Relaxed structures from a DFT study of a Ga vacancy near the interface of SiO2 on the polar faces of GaN

They can include metastable forms and reference structures, such as a clean host or a free molecule. Learned potentials proposed many of the starting structures, and made any amorphous part.

A periodic cell (Ga78H6N75O73Si33, charge +1, net moment 2 μB), relaxed in r2SCAN:
265
Lattice="11.4786 0 0 -0.4415 11.4701 0 0.483 -0.349 25.1699" pbc="T T T"
N 2.288 8.856 0.433
N 8.441 7.207 0.502
N 4.577 11.121 0.601
N 9.36 4.186 0.696
N 6.232 4.887 0.745
N 3.205 5.742 0.718
N 0.1 6.488 0.712
N 5.396 8.015 0.681
N 1.872 0.469 0.843
N 0.995 3.471 0.839
N 10.691 9.572 0.815
N 7.705 10.359 0.841
N 10.297 1.194 0.902
N 7.177 1.931 0.897
N 4.094 2.729 0.967
Ga 1.862 7.072 1.238
Ga 10.23 7.745 1.23
Ga 4.06 9.354 1.202
Ga 3.701 0.888 1.341
Ga 11.104 4.738 1.337
Ga 7.997 5.439 1.258
Ga 7.182 8.554 1.314
Ga 1.009 10.099 1.299
Ga 6.741 0.118 1.377
Ga 8.958 2.434 1.427
Ga 2.745 4.001 1.427
Ga 4.983 6.21 1.363
Ga 0.546 1.707 1.492
Ga 5.863 3.193 1.523
Ga 9.437 10.895 1.485
N 10.225 7.785 3.226
N 4.075 9.319 3.212
N 6.733 0.123 3.343
N 3.659 0.893 3.332
N 11.126 4.716 3.302
N 8.039 5.499 3.256
N 4.964 6.262 3.312
N 1.872 7.051 3.255
N 7.169 8.54 3.275
N 1 10.073 3.27
N 0.566 1.679 3.418
N 8.931 2.437 3.385
N 5.847 3.196 3.441
N 2.745 3.984 3.367
N 9.4 10.848 3.414
Ga 0.091 6.523 3.845
Ga 9.353 4.239 3.948
Ga 3.186 5.784 3.923
Ga 8.485 7.265 3.924
Ga 5.396 8.054 3.915
Ga 2.328 8.817 3.896
Ga 10.723 9.544 3.934
Ga 1.894 0.377 3.958
Ga 10.269 1.172 4.016
Ga 7.17 1.901 4.003
Ga 4.063 2.682 3.998
Ga 0.981 3.474 3.986
Ga 6.295 5.001 3.975
Ga 7.617 10.319 3.963
Ga 4.526 11.081 3.952
N -0.134 6.446 5.794
N 2.39 9.033 5.841
N 1.88 0.376 5.921
N 7.154 1.912 5.944
N 0.983 3.449 5.926
N 9.344 4.231 5.907
N 6.293 4.999 5.93
N 3.362 5.622 5.855
N 8.476 7.277 5.896
N 5.418 8.049 5.899
N 10.729 9.56 5.897
N 7.62 10.324 5.926
N 4.535 11.089 5.925
N 10.27 1.161 5.968
N 4.061 2.684 5.957
Ga 8.917 2.437 6.539
Ga 11.123 4.671 6.546
Ga 9.393 10.825 6.548
Ga 6.746 0.129 6.575
Ga 3.637 0.881 6.564
Ga 0.574 1.66 6.571
Ga 5.843 3.212 6.56
Ga 2.717 3.956 6.59
Ga 8.045 5.506 6.593
Ga 5.011 6.291 6.608
Ga 10.219 7.828 6.553
Ga 7.175 8.556 6.577
Ga 4.143 9.309 6.606
Ga 0.964 10.093 6.61
N 6.759 0.131 8.531
N 3.637 0.889 8.516
N 0.601 1.662 8.527
N 8.913 2.442 8.466
N 5.839 3.221 8.507
N 2.712 3.994 8.517
N 11.132 4.691 8.475
N 10.248 7.801 8.491
N 7.188 8.553 8.542
N 9.43 10.803 8.498
N 8.03 5.502 8.556
N 4.996 6.27 8.557
N 1.928 7.033 8.609
N 4.132 9.311 8.562
N 1.006 10.091 8.57
Ga 10.262 1.165 9.026
Ga 0.119 6.501 8.953
Ga 7.159 1.94 9.142
Ga 4.052 2.711 9.081
Ga 9.358 4.205 9.135
Ga 4.546 11.132 9.149
Ga 0.972 3.444 9.21
Ga 3.244 5.735 9.202
Ga 8.497 7.278 9.207
Ga 5.461 8.025 9.241
Ga 2.346 8.828 9.164
Ga 10.739 9.542 9.23
Ga 7.671 10.337 9.181
Ga 1.903 0.4 9.251
Ga 6.27 4.969 9.254
N 0.247 6.523 10.835
N 10.234 1.18 10.9
N 3.99 2.755 10.961
N 7.128 1.953 11.088
N 9.362 4.202 11.068
N 3.236 5.757 11.126
N 2.383 8.803 11.113
N 7.744 10.362 11.125
N 4.539 11.149 11.126
N 0.904 3.423 11.223
N 8.515 7.267 11.175
N 5.49 8.049 11.249
N 1.931 0.408 11.298
N 6.224 4.949 11.259
N 10.794 9.484 11.261
Ga 4.139 9.344 11.527
Ga 11.113 4.837 11.596
Ga 6.807 0.158 11.719
Ga 0.428 1.564 11.736
Ga 8.924 2.412 11.676
Ga 5.725 3.114 11.745
Ga 10.357 7.595 11.669
Ga 9.537 10.906 11.696
Ga 3.754 1.047 11.77
Ga 2.722 3.987 11.813
Ga 8.024 5.446 11.772
Ga 1.905 7 11.791
Ga 7.281 8.615 11.906
Ga 1.097 10.04 11.939
Ga 4.931 6.261 11.98
O 10.643 6.065 13.023
O 10.976 0.339 13.19
O 4.892 2.036 13.214
H 2.735 3.933 13.336
H 1.656 6.931 13.294
O 8.939 1.984 13.435
O 6.654 -0.182 13.453
O 8.204 5.309 13.556
O 7.426 8.927 13.695
O 1.479 9.783 13.678
O 4.831 6.361 13.797
Si 9.629 5.588 14.232
Si 9.833 0.933 14.264
Si 7.09 10.347 14.419
O 8.519 11.114 14.743
Si 4.982 2.427 14.821
O 6.082 3.64 14.855
O 10.187 4.251 14.918
O 3.189 8.082 14.866
Si 2.41 9.499 14.951
O 3.57 10.648 14.96
Si 3.952 6.676 15.12
O 3.534 2.92 15.338
O 2.834 5.492 15.313
O 9.656 6.831 15.264
O 10.594 1.688 15.47
O 5.461 1.201 15.746
O 1.007 3.498 15.672
O 6.121 10.236 15.725
Si 10.917 3.216 15.925
Si 2.513 4.029 15.933
O 7.393 5.856 16.011
Si 4.758 11.083 15.987
Si 6.798 4.329 16.146
O 1.569 9.549 16.315
Si 8.545 6.955 16.426
O 4.799 6.804 16.532
O 8.219 8.534 16.637
O 7.926 3.31 16.683
O 10.529 9.882 16.851
O 5.637 4.458 17.276
O 10.368 3.381 17.454
O 2.636 4.124 17.516
Si 0.517 9.591 17.514
Si 9.048 9.659 17.481
O 4.242 10.81 17.492
O 8.134 10.982 17.667
Si 5.287 5.946 17.846
O 9.138 6.479 17.854
Si 8.838 3.217 18.032
O 0.53 8.165 18.304
O 0.938 10.792 18.536
O 6.622 6.442 18.669
O 8.597 1.829 18.804
Si 2.765 4.877 18.922
O 4.082 5.83 18.91
Si 4.897 -0.172 19.023
Si 8.031 0.327 18.977
Si 8.154 5.981 19.048
O 9.393 9.2 19.004
O 6.441 0.283 19.132
O 8.368 4.372 19.077
O 1.476 5.809 19.213
O 4.009 1.163 19.286
Si 1.003 7.306 19.599
O 2.93 3.668 19.96
O 4.052 10.051 20.007
Si 1.213 -0.129 20.06
O 2.276 8.064 20.244
O 1.651 1.416 20.269
Si 3.135 2.107 20.284
O 8.17 11.093 20.326
O 8.613 6.63 20.446
Si 9.447 10.109 20.354
O 10.717 11.098 20.487
O 11.246 7.142 20.658
Si 2.888 9.391 20.938
O 1.712 10.495 21.064
Si 9.778 7.372 21.291
O 9.482 8.957 21.475
O 3.951 2.197 21.675
O 5.341 0.038 22.325
O 3.25 8.941 22.469
Si 4.824 1.475 22.803
O 9.662 6.754 22.817
O 5.724 8.957 23.405
O 4.907 4.461 23.511
O 11.053 4.581 23.543
O 1.118 7.645 23.5
O 6.04 2.23 23.582
O 9.758 2.222 23.617
O 8.352 4.418 23.63
O 2.313 5.035 23.563
O 6.963 6.556 23.645
O 1.109 1.191 23.727
O 7.779 -0.246 23.804
O 4.264 6.905 23.796
O 8.308 8.631 23.826
Si 2.282 8.703 23.763
O 9.904 10.646 23.825
Ga 5.593 10.698 23.766
Ga 0.748 5.898 23.906
Si 8.519 7.045 23.925
O 1.624 10.196 23.874
O 3.692 1.028 23.951
Si 9.777 3.762 24.038
Ga 6.594 3.998 23.957
Ga 10.843 0.89 24.089
Si 3.764 5.378 24.083
Si 5.725 7.553 24.076
Si 2.3 0.278 24.247
Si 8.435 10.166 24.235
H 7.626 1.552 25.04
H 1.494 3.064 24.985
H 11.117 9.35 24.968
H 4.661 2.403 25.121

A periodic cell (Ga78H6N75O73Si33, charge -2, net moment 1 μB), relaxed in r2SCAN:
265
Lattice="11.4786 0 0 -0.4415 11.4701 0 0.483 -0.349 25.1699" pbc="T T T"
N 2.29 8.891 0.417
N 8.449 7.248 0.501
N 4.587 11.158 0.592
N 9.37 4.225 0.682
N 6.244 4.924 0.734
N 3.214 5.774 0.703
N 0.106 6.52 0.699
N 5.407 8.054 0.672
N 1.885 0.507 0.835
N 1.007 3.509 0.831
N 10.703 9.611 0.799
N 7.715 10.396 0.824
N 10.309 1.231 0.897
N 7.191 1.968 0.887
N 4.106 2.764 0.961
Ga 4.065 9.389 1.223
Ga 8.01 5.477 1.278
Ga 1.866 7.104 1.271
Ga 10.25 7.784 1.256
Ga 7.192 8.591 1.335
Ga 1.019 10.133 1.325
Ga 6.752 0.156 1.39
Ga 3.713 0.925 1.365
Ga 8.971 2.477 1.44
Ga 2.755 4.039 1.441
Ga 11.117 4.779 1.362
Ga 4.989 6.247 1.371
Ga 0.561 1.749 1.504
Ga 5.875 3.231 1.529
Ga 9.45 10.928 1.493
N 1.883 7.099 3.223
N 10.241 7.83 3.214
N 4.095 9.361 3.191
N 6.748 0.168 3.338
N 3.677 0.935 3.33
N 11.142 4.755 3.293
N 8.056 5.543 3.256
N 4.979 6.304 3.3
N 7.188 8.582 3.275
N 1.011 10.116 3.259
N 0.583 1.722 3.414
N 8.947 2.483 3.38
N 5.866 3.241 3.436
N 2.761 4.03 3.364
N 9.413 10.893 3.408
Ga 3.18 5.853 3.945
Ga 0.111 6.568 3.948
Ga 5.405 8.098 3.925
Ga 10.743 9.578 3.948
Ga 1.908 0.408 3.977
Ga 10.287 1.217 4.022
Ga 7.189 1.947 4.015
Ga 4.078 2.732 4.008
Ga 0.993 3.525 4.002
Ga 9.383 4.289 3.977
Ga 6.307 5.053 3.99
Ga 8.519 7.31 3.952
Ga 2.344 8.854 3.976
Ga 7.633 10.362 3.972
Ga 4.537 11.11 3.972
N 3.384 5.684 5.839
N -0.02 6.516 5.805
N 2.413 9.004 5.824
N 1.89 0.446 5.918
N 7.183 1.965 5.947
N 0.994 3.506 5.931
N 9.358 4.258 5.918
N 6.315 5.054 5.934
N 8.492 7.337 5.909
N 5.438 8.106 5.89
N 10.749 9.605 5.895
N 7.645 10.377 5.922
N 4.584 11.15 5.925
N 10.288 1.209 5.962
N 4.089 2.736 5.951
Ga 3.662 0.923 6.531
Ga 8.946 2.49 6.546
Ga 11.159 4.826 6.51
Ga 10.328 7.806 6.518
Ga 1.065 10.069 6.526
Ga 9.43 10.864 6.53
Ga 6.769 0.18 6.568
Ga 0.597 1.717 6.557
Ga 5.869 3.268 6.557
Ga 2.739 4.042 6.56
Ga 8.079 5.557 6.579
Ga 5.003 6.351 6.601
Ga 7.19 8.601 6.561
Ga 4.08 9.338 6.555
N 6.794 0.185 8.528
N 3.682 0.945 8.49
N 0.627 1.707 8.53
N 8.95 2.484 8.482
N 5.886 3.268 8.512
N 2.773 4.046 8.482
N 11.158 4.767 8.464
N 10.287 7.843 8.505
N 7.212 8.603 8.534
N 4.159 9.356 8.546
N 1.059 10.132 8.511
N 9.442 10.874 8.483
N 8.065 5.54 8.556
N 5.032 6.311 8.556
N 1.971 7.054 8.555
Ga 10.29 1.214 9.038
Ga 4.086 2.768 9.05
Ga 0.232 6.566 8.983
Ga 7.198 1.984 9.148
Ga 1.021 3.538 9.104
Ga 9.415 4.256 9.127
Ga 2.355 8.786 9.088
Ga 10.788 9.621 9.114
Ga 4.573 11.161 9.103
Ga 1.954 0.413 9.16
Ga 6.301 5.027 9.246
Ga 3.228 5.831 9.174
Ga 8.525 7.322 9.152
Ga 5.474 8.071 9.206
Ga 7.692 10.38 9.164
N 4.047 2.8 10.938
N 10.305 1.227 10.953
N 0.168 6.559 10.952
N 7.176 1.981 11.11
N 0.992 3.516 11.084
N 9.401 4.213 11.06
N 3.267 5.797 11.127
N 2.387 8.852 11.092
N 10.83 9.608 11.128
N 7.756 10.403 11.112
N 4.566 11.19 11.085
N 8.519 7.319 11.173
N 5.5 8.087 11.243
N 1.983 0.446 11.276
N 6.275 5.002 11.281
Ga 0.572 1.709 11.447
Ga 10.34 7.799 11.399
Ga 4.136 9.382 11.458
Ga 11.153 4.825 11.639
Ga 6.815 0.182 11.711
Ga 3.798 1.088 11.719
Ga 8.971 2.444 11.727
Ga 5.771 3.159 11.716
Ga 9.542 10.935 11.703
Ga 2.769 4.043 11.775
Ga 8.098 5.476 11.77
Ga 1.905 7.042 11.778
Ga 7.273 8.662 11.89
Ga 1.111 10.075 11.894
Ga 4.937 6.301 11.971
O 4.894 2.034 13.198
O 10.718 -0.046 13.331
H 2.702 3.876 13.291
H 1.741 6.968 13.293
O 11.089 5.31 13.385
O 6.128 11.253 13.436
O 8.958 1.927 13.474
O 8.4 5.255 13.527
O 1.386 9.696 13.65
O 7.412 8.951 13.694
O 4.797 6.348 13.813
Si 9.739 0.792 14.327
Si 9.796 5.322 14.319
Si 6.976 10.327 14.44
Si 4.944 2.381 14.802
O 6.093 3.546 14.899
Si 2.31 9.44 14.924
O 3.422 10.637 14.948
O 3.154 8.055 14.959
O 8.273 11.169 14.976
Si 3.909 6.631 15.13
O 3.486 2.887 15.297
O 9.9 4.075 15.335
O 2.779 5.452 15.331
O 9.756 6.675 15.261
O 10.614 1.522 15.493
O 5.366 1.138 15.741
O 5.944 10.123 15.696
O 0.922 3.444 15.759
Si 2.451 3.975 15.915
O 7.443 5.701 16.025
Si 4.626 11.026 15.964
Si 10.859 3.021 16.063
Si 6.818 4.194 16.201
O 1.458 9.494 16.288
Si 8.616 6.801 16.392
O 4.78 6.709 16.548
O 8.228 8.377 16.608
O 7.856 3.124 16.82
O 10.441 9.855 16.887
O 5.634 4.365 17.305
O 2.667 4.036 17.498
Si 8.959 9.546 17.477
Si 0.444 9.569 17.508
O 4.118 10.762 17.48
O 10.353 3.05 17.631
O 7.995 10.83 17.719
Si 5.282 5.854 17.852
O 9.16 6.349 17.858
Si 8.796 3.038 18.144
O 0.481 8.166 18.344
O 0.894 10.79 18.499
O 6.628 6.339 18.675
O 8.486 1.679 18.949
Si 2.739 4.809 18.891
O 4.08 5.73 18.929
Si 4.773 -0.22 19.006
Si 7.914 0.175 19.037
O 9.306 9.074 18.999
O 8.377 4.265 19.136
O 1.45 5.766 19.103
Si 8.164 5.877 19.051
O 6.324 0.172 19.162
O 3.923 1.143 19.246
Si 0.978 7.237 19.579
Si 1.122 -0.198 20.04
O 2.799 3.611 19.956
O 3.903 10.031 20.003
O 2.27 7.94 20.247
O 1.616 1.316 20.337
Si 3.075 2.061 20.289
Si 9.383 10.007 20.331
O 8.615 6.553 20.444
O 8.043 10.903 20.369
O 10.593 11.081 20.371
O 11.243 7.014 20.65
Si 2.787 9.31 20.941
O 1.52 10.315 21.029
Si 9.785 7.287 21.294
O 9.548 8.882 21.458
O 3.961 2.187 21.629
O 5.327 0.042 22.334
O 3.214 8.92 22.458
Si 4.829 1.493 22.79
O 9.651 6.732 22.829
O 5.729 8.985 23.386
O 6.053 2.26 23.532
O 4.907 4.481 23.499
O 11.062 4.608 23.519
O 2.323 5.091 23.533
O 1.089 7.688 23.503
O 9.783 2.255 23.596
O 8.352 4.418 23.604
O 6.976 6.596 23.641
O 1.116 1.218 23.709
O 7.781 -0.223 23.777
O 4.287 6.929 23.781
Si 2.267 8.731 23.789
O 8.339 8.67 23.793
O 1.656 10.247 23.844
Ga 5.593 10.722 23.788
O 9.904 10.693 23.79
O 3.686 1.093 23.932
Ga 0.751 5.928 23.927
Si 8.526 7.085 23.942
Si 9.785 3.794 24.035
Ga 6.596 4.026 23.966
Ga 10.855 0.926 24.106
Si 3.772 5.41 24.085
Si 5.736 7.589 24.08
Si 8.444 10.203 24.228
Si 2.31 0.321 24.254
H 7.645 1.587 25.032
H 1.504 3.103 24.978
H 11.131 9.382 24.953
H 4.658 2.435 25.116

A periodic cell (Ga78H6N75O73Si33, charge -1, net moment 2 μB), relaxed in r2SCAN:
265
Lattice="11.4786 0 0 -0.4415 11.4701 0 0.483 -0.349 25.1699" pbc="T T T"
N 2.289 8.856 0.434
N 8.445 7.213 0.508
N 4.577 11.121 0.61
N 9.365 4.192 0.694
N 6.234 4.889 0.749
N 3.206 5.741 0.717
N 0.103 6.488 0.711
N 5.397 8.019 0.689
N 1.874 0.467 0.847
N 0.996 3.473 0.845
N 10.697 9.573 0.819
N 7.706 10.364 0.84
N 10.299 1.197 0.906
N 7.18 1.933 0.901
N 4.094 2.729 0.975
Ga 4.054 9.352 1.239
Ga 8.001 5.443 1.278
Ga 1.861 7.071 1.284
Ga 10.243 7.744 1.267
Ga 7.184 8.556 1.336
Ga 1.016 10.092 1.336
Ga 6.742 0.121 1.399
Ga 3.7 0.889 1.371
Ga 8.961 2.441 1.444
Ga 2.745 4.005 1.448
Ga 11.109 4.747 1.37
Ga 4.98 6.211 1.382
Ga 0.55 1.71 1.51
Ga 5.863 3.195 1.537
Ga 9.442 10.894 1.498
N 1.871 7.053 3.25
N 10.234 7.781 3.235
N 4.072 9.318 3.221
N 3.66 0.894 3.343
N 11.129 4.717 3.309
N 8.041 5.501 3.26
N 4.963 6.264 3.316
N 7.174 8.542 3.281
N 1.007 10.066 3.282
N 6.733 0.125 3.351
N 0.568 1.675 3.424
N 8.932 2.44 3.389
N 5.847 3.199 3.447
N 2.745 3.988 3.374
N 9.401 10.849 3.417
Ga 8.5 7.268 3.947
Ga 5.394 8.058 3.929
Ga 1.893 0.365 3.983
Ga 10.271 1.173 4.029
Ga 7.172 1.905 4.017
Ga 4.058 2.689 4.015
Ga 0.978 3.478 4.002
Ga 9.363 4.246 3.972
Ga 6.293 5.009 3.99
Ga 3.171 5.801 3.961
Ga 0.103 6.522 3.97
Ga 2.327 8.799 4.001
Ga 10.73 9.537 3.95
Ga 7.621 10.32 3.977
Ga 4.522 11.074 3.976
N -0.023 6.463 5.849
N 1.871 0.385 5.932
N 0.971 3.451 5.932
N 9.331 4.214 5.917
N 6.293 5.008 5.937
N 3.345 5.647 5.865
N 8.47 7.289 5.905
N 5.422 8.064 5.901
N 2.386 8.933 5.886
N 10.732 9.558 5.899
N 7.627 10.331 5.932
N 4.554 11.106 5.936
N 10.266 1.158 5.975
N 7.153 1.918 5.952
N 4.056 2.691 5.965
Ga 8.918 2.443 6.54
Ga 11.128 4.748 6.507
Ga 10.288 7.768 6.51
Ga 9.412 10.81 6.544
Ga 6.748 0.133 6.572
Ga 3.634 0.878 6.551
Ga 0.576 1.667 6.564
Ga 5.838 3.222 6.554
Ga 2.704 3.992 6.572
Ga 8.054 5.514 6.58
Ga 4.985 6.305 6.589
Ga 7.177 8.555 6.569
Ga 4.082 9.303 6.568
Ga 1.023 10.032 6.562
N 6.768 0.137 8.535
N 3.641 0.893 8.513
N 0.599 1.664 8.529
N 8.915 2.443 8.473
N 5.841 3.224 8.509
N 2.715 3.996 8.509
N 11.13 4.693 8.468
N 5.004 6.272 8.55
N 10.251 7.801 8.483
N 7.194 8.558 8.543
N 9.432 10.807 8.501
N 8.034 5.504 8.555
N 1.946 7.036 8.607
N 4.142 9.319 8.56
N 1.01 10.093 8.555
Ga 0.144 6.508 8.912
Ga 10.264 1.167 9.016
Ga 7.162 1.944 9.133
Ga 4.048 2.715 9.061
Ga 9.37 4.211 9.118
Ga 2.348 8.823 9.118
Ga 4.55 11.13 9.123
Ga 1.9 0.39 9.214
Ga 0.969 3.456 9.177
Ga 6.275 4.978 9.235
Ga 3.246 5.743 9.175
Ga 8.511 7.282 9.184
Ga 5.463 8.029 9.213
Ga 10.749 9.536 9.191
Ga 7.674 10.337 9.169
N 0.235 6.518 10.817
N 10.235 1.18 10.899
N 3.991 2.753 10.951
N 7.129 1.952 11.088
N 9.36 4.2 11.065
N 3.241 5.753 11.111
N 2.38 8.804 11.091
N 7.743 10.363 11.124
N 4.541 11.15 11.116
N 0.907 3.427 11.208
N 8.515 7.266 11.173
N 5.492 8.047 11.242
N 10.797 9.485 11.245
N 1.929 0.404 11.288
N 6.224 4.95 11.256
Ga 4.134 9.338 11.477
Ga 11.114 4.841 11.569
Ga 10.362 7.597 11.627
Ga 6.803 0.156 11.704
Ga 3.747 1.039 11.729
Ga 0.44 1.575 11.691
Ga 8.925 2.413 11.667
Ga 5.724 3.115 11.722
Ga 9.543 10.9 11.677
Ga 2.722 3.991 11.794
Ga 8.027 5.446 11.76
Ga 1.898 6.998 11.754
Ga 7.28 8.614 11.889
Ga 1.1 10.031 11.912
Ga 4.926 6.263 11.959
O 10.655 6.039 13.031
O 10.956 0.31 13.194
O 4.89 2.043 13.212
H 2.727 3.925 13.321
H 1.675 6.938 13.265
O 8.943 1.991 13.437
O 6.656 -0.156 13.452
O 8.201 5.308 13.554
O 7.414 8.939 13.689
O 1.472 9.777 13.667
O 4.821 6.36 13.791
Si 9.63 5.582 14.219
Si 9.828 0.924 14.254
Si 7.081 10.358 14.407
Si 4.975 2.424 14.808
O 8.501 11.124 14.77
O 6.076 3.638 14.865
O 3.186 8.084 14.891
Si 2.397 9.497 14.937
O 10.16 4.255 14.955
O 3.551 10.652 14.966
Si 3.947 6.674 15.111
O 3.531 2.919 15.344
O 2.826 5.494 15.321
O 9.647 6.829 15.257
O 10.591 1.68 15.466
O 5.447 1.202 15.749
O 0.997 3.498 15.677
O 6.107 10.235 15.715
Si 10.907 3.206 15.924
Si 2.506 4.027 15.926
O 7.385 5.849 16.02
Si 4.748 11.082 15.979
Si 6.795 4.321 16.149
O 1.553 9.547 16.305
Si 8.542 6.948 16.418
O 4.798 6.791 16.531
O 8.207 8.526 16.64
O 7.921 3.301 16.691
O 10.517 9.879 16.855
O 5.641 4.447 17.289
O 10.367 3.356 17.465
O 2.629 4.119 17.513
Si 0.509 9.589 17.508
Si 9.033 9.655 17.478
O 4.242 10.802 17.491
O 8.119 10.977 17.672
Si 5.286 5.939 17.844
O 9.135 6.473 17.848
Si 8.835 3.208 18.036
O 0.524 8.166 18.307
O 0.935 10.793 18.526
O 6.619 6.437 18.672
O 8.584 1.824 18.814
Si 2.761 4.87 18.918
O 4.08 5.822 18.909
Si 4.886 -0.179 19.022
Si 8.021 0.32 18.984
Si 8.154 5.98 19.046
O 9.376 9.195 19.001
O 6.43 0.277 19.14
O 8.371 4.37 19.078
O 1.473 5.806 19.206
O 3.999 1.158 19.272
Si 0.999 7.303 19.6
O 2.922 3.66 19.955
O 4.039 10.047 20.008
Si 1.209 -0.136 20.054
O 2.276 8.057 20.237
O 1.651 1.408 20.266
Si 3.136 2.099 20.284
O 8.161 11.084 20.329
O 8.613 6.631 20.44
Si 9.441 10.104 20.351
O 10.707 11.1 20.463
O 11.24 7.133 20.653
Si 2.882 9.381 20.95
O 1.697 10.477 21.053
Si 9.777 7.365 21.301
O 9.493 8.954 21.469
O 3.965 2.185 21.662
O 5.333 0.026 22.344
O 3.248 8.928 22.469
Si 4.827 1.47 22.812
O 9.649 6.754 22.817
O 5.727 8.957 23.405
O 4.91 4.466 23.507
O 11.048 4.6 23.529
O 1.124 7.646 23.493
O 6.045 2.234 23.567
O 9.78 2.233 23.604
O 8.351 4.408 23.62
O 2.32 5.042 23.551
O 1.11 1.181 23.72
O 6.967 6.567 23.651
O 7.773 -0.248 23.795
O 4.27 6.906 23.797
O 8.32 8.642 23.816
Si 2.288 8.699 23.786
Ga 5.585 10.694 23.8
O 9.897 10.661 23.812
O 3.683 1.047 23.948
Ga 0.757 5.898 23.935
Si 8.52 7.056 23.943
O 1.645 10.202 23.859
Si 9.782 3.771 24.044
Ga 6.594 4.003 23.978
Ga 10.847 0.897 24.111
Si 3.767 5.38 24.095
Si 5.726 7.559 24.093
Si 8.434 10.174 24.242
Si 2.302 0.278 24.261
H 7.63 1.552 25.045
H 1.493 3.068 24.992
H 11.13 9.344 24.973
H 4.649 2.4 25.129
